First-principles data

[HSE06] ferroelectric orthorhombic HfO2, Hf-site Ta, charge -1, spin 1, about C1 symmetry, nucleus: O with 2 Hf at 2.01 to 2.07 Å and 1 Ta at 2.18 Å, 2.18 Å from the atom with the most spin (remark: the electron may be partly the host's own): isotropic part of the ¹⁷O hyperfine tensor = 0.94 MHz, ¹⁷O anisotropic HFCC A_aniso (A∥ = A_iso + 2A_aniso) = 1.44 MHz, eQV_zz/h at the ¹⁷O nucleus = 1.94 MHz, asymmetry parameter of the electric-field-gradient (EFG) tensor = 0.36, ∫(ρ↑ − ρ↓) dV over the atom's Voronoi cell = 0.070 electrons, p-orbital spin population in the atom's PAW sphere = 0.006 electrons
[PBEsol + Landauer transport] W substituting for Al at the Σ5 (310)[001] symmetric tilt grain boundary in L12 Al3Sc, 0.95 solute atoms per nm² (remark: the same calculation in r2SCAN missed its lab check on pure metals' clean boundaries; may not be converged): segregation-induced change in GB specific resistance = 0.11 fΩ m², RA product = 1.87 fΩ m², mean electron reflection probability = 52.0 %, Landauer–Büttiker conductance per unit area = 0.2789 ×10¹⁵ S/m²
[rev-vdW-DF2] decomposition of SiH3N(CH3)2* to SiH2N(CH3)2* + H* over silicon-terminated NbSi2(10-12) with preadsorbed bromine (6.5 atoms/nm²), 1.53 nm² of surface per periodic cell (remark: this method missed its lab check on clean surfaces' barriers; the surface itself rearranges; the layer rearranges into a higher form than its reference, and a lower one may exist; getting through the layer probably has a higher barrier): activation energy from the adsorbed reactant = 0.44 eV, E_TS − E(gas-phase reactant) = 0.03 eV
[r²SCAN] monoclinic Ga2O3, pair made of Ga-site Si and Ga-site Li, charge -1, at a 4-fold site of Ga and a 6-fold site of Ga, C1 symmetry, local vibrational mode: the 3rd highest of 4, mainly a stretch of O-Si (remark: its lab check passed, but had no case like this): harmonic wavenumber = 860 cm-1, harmonic vibrational frequency with silicon-30 substituted for the defect's silicon-28 atom = 853 cm-1, harmonic vibrational frequency with ¹⁸O substituted for ¹⁶O at an O site 1.65 Å from the defect Si atom = 839 cm-1
[optB88-vdW//rev-vdW-DF2] the reaction Ru(cyclo[CCHCHCHCH])* → Ru* + cyclo[CCHCHCHCH]* on Ru/Si-terminated CsCl-type RuSi(110) precovered with 14.4 Si per nm², 0.97 nm² cell (remark: the same calculation in rev-vdW-DF2 missed its lab check on clean surfaces' barriers; the surface itself rearranges; the layer rearranges into a higher form than its reference, and a lower one may exist; only an estimate, as no saddle converged): E_a,rev (from separately adsorbed products) = 1.90 eV
[optB86b-vdW on r2SCAN geometries] Mo3Al in Pm-3n, cubic, Al-site Pt (remark: not checked against measurements): Pt impurity formation energy, referenced to bulk Pt and bulk Al = 0.60 eV
[r²SCAN] initially bare Si(100), with buckled dimers (p(2×2)), after adding 13.5 F per nm², one impact of a neutral 25 eV He atom, incident along the normal, on a line that passes 0.72 Å from F 1.0 Å above the top and 1.81 Å from Si 0.2 Å below the top, slab at 0 K (remark: not checked against measurements; one trajectory, not a mean; too near zero to tell its sign): E(relaxed slab) + E(departed species at rest) − E(initial slab) − E(free projectile) = 0.17 eV
[r2SCAN-D4//ωB97X-D3(BJ)] the gas-phase protolysis Pt(CH3O)F5 + CH3OH → Pt(CH3O)2F4 + HF (remark: the same calculation in ωB97M-V missed its lab check on transition metals' reaction enthalpies; a species has a lower, rearranged form; strong spin-orbit coupling is left out): ΔH_r(T = 298 K) = -106.1 kJ/mol
[PBEsol] Cu in Fm-3m, cubic, atomic bromine adsorbed on the (111) surface, Br adsorbed mid-terrace on unreconstructed vicinal (332), coordinated to 2 terrace Cu, close-packed B-type steps (triangular microfacet), terrace width 11.7 Å, one Br per 7.6 Å of step (remark: not checked against measurements): E − E(most stable terrace site) = 0.09 eV
[r2SCAN+rVV10 on rescaled r2SCAN geometries] TaC in Fm-3m, Br trapped at a vacancy of Ta (remark: not checked against measurements; the small cell strains the interstitial, raising its energy): log10 of the vacancy concentration per host atom required to trap 50% of the Br at 100 °C = -68.7, log10 of the vacancy concentration per host atom required to trap 50% of the Br at 400 °C = -38.4, log10 of the vacancy concentration per host atom required to trap 50% of the Br at 800 °C = -24.4
[r2SCAN-D4/SMD//B3LYP-D4 with no outer waters] aqueous conversion of [Ce(SO4)(H2O)7]²⁺ (tricapped trigonal prismatic, singlet, ligand bound by 2 sulfuryl O) to [Ce(SO4)(H2O)6]²⁺ (dodecahedral, singlet, ligand bound by 2 sulfuryl O), balanced by liquid water; ligand, in any protonation state: sulfate (remark: not checked against measurements): change in standard Gibbs free energy at 25 °C = 11.0 kJ/mol
[r2SCAN+rVV10] amorphous InGaZnO4 with 6.9 OH per nm², band of the Ga-O stretch of OH bonded to Ga (the higher in wavenumber of 2 such; one mode per cell) at the reacting site before the step O-H* + Si(OEt)4 → O-Si(OEt)3* + EtOH, 1.2 nm² cell (remark: not checked against measurements; one small patch, and a learned potential made the glass): infrared band strength per cell for out-of-plane polarisation = 24 km/mol